Calculated properties

Q: What does r²SCAN give for vacancy-mediated Be diffusion in Ru1 Si1 [Pm-3m] (on Si's site, paired with a vacancy of Si) (remark: not checked against measurements; activation energies built on it missed their lab check)?
A: The activation energy for migration in three dimensions is 2.08 eV and the energy of the highest solute–vacancy exchange transition state above the lowest-energy solute–vacancy pair is 1.34 eV.

Q: What does PBEsol on r²SCAN geometries give for vacancy-mediated Ni diffusion in Mo1 P1 [P-6m2] (on Mo's site, paired with a vacancy of Mo) (remark: not checked against measurements; activation energies built on it missed their lab check)?
A: The migration barrier within the (001) plane is 3.83 eV, the upper bound on the migration barrier for three-dimensional diffusion is 5.38 eV and the energy of the highest solute–vacancy exchange transition state above the lowest-energy solute–vacancy pair is 0.61 eV.